Simulation summary

Within rVV10, a 2D sheet of MnFeSSe (space group Pmm2, No. 25) (1 ML) (remark: doubtful) is found to have a density of states N(E) averaged over approximately E_F ± 0.2 eV of 0.666 states/eV per atom, a degree of spin polarisation around E_F of -28.90 % and a largest local magnetic moment (spin contribution) of 2.623 μB.
an YCuCoP2(100) slab (space group I-4m2, No. 119) (thickness t = 3.9 Å) was studied in DFT (PBE), where its mean NN distance equals 2.306 Å, its geometric slab thickness excluding atomic radii equals 5.227 Å and its smallest interatomic separation equals 2.141 Å.
MgSn2O3 (space group C2/m, No. 12) was studied in PET-OMat-S+D3(BJ) (machine-learned potential), where its volume per atom equals 17.1 A^3/atom.
Within SevenNet-0 (machine-learned potential), Ge_Ga in InGaSeTe (space group P-6m2, No. 187) (biaxially strained by -0.5% in the ordered crystal's own (0001) plane, 1 out of 8) (remark: doubtful: it includes the strain energy of another functional's geometry) is found to have a ΔE_sub of 0.64 eV.
Within DFT (PBE), S_Nb^× in a sheet of NbS2 (36 atoms per supercell) is found to have a work function φ of 6.01 eV.
ScInGa2O6 (space group P-3m1, No. 164) was studied in DFT (PBEsol), where its E_f equals -2.30 eV per atom.
a MgZnHF3(110) slab (space group Cmcm, No. 63) (thickness t = 9.0 Å) was studied in DFT (PBEsol), where its γ_surf equals 0.57 J m-2.
a CaHfIrZn(110) slab (space group F-43m, No. 216) (thickness t = 9.4 Å) was studied in DFT (PBEsol), where its density of states N(E) averaged over approximately E_F ± 0.2 eV equals 0.934 states/eV per atom.